DFT results

| Formula | System | Method | Remark | two-surface average ionization energy (IE) [eV] | Mean of the top- and bottom-surface EAs [eV] | Computed energy gap (counting any surface states) [eV] |
|---|---|---|---|---|---|---|
| freestanding HfO₂ membrane with (100) faces and 6 cation layers, derived from the antipolar orthorhombic Pbca polymorph | O exchanged for NH on both surfaces at 2 per 26 Å² each, indexed to lattice parameters 10.0, 5.2 and 5.0 Å | one-shot HSE06 on r²SCAN+rVV10 orbitals and geometries | not checked against measurements; sensitive to the arrangement of H; the k-mesh can miss a band edge | 6.22 | 1.55 | 4.67 |
| unsupported 6-cation-layer ZrO₂ (100) slab cleaved from the monoclinic P21/c phase | adsorbate density 2 H₂O/28 Å² on each face | r²SCAN+rVV10 | not checked against measurements; sensitive to the arrangement of H; the k-mesh can miss a band edge | 6.81 | 2.53 | 4.29 |
| unsupported 8-cation-layer Hf₀.₅Zr₀.₅O₂ (1̄01) slab cleaved from the monoclinic P21/c phase | clean slab, biaxial strain ε = -1.5%, Hf planes alternating with Zr planes | HSE06 on r²SCAN+rVV10 geometries | not checked against measurements; the k-mesh can miss a band edge | 7.38 | 2.10 | 5.27 |